| Crystal | Space group | Theory | Static permittivity |
|---|---|---|---|
| monoclinic Ca₅P₈ | C2/m | r²SCAN | 15.7 |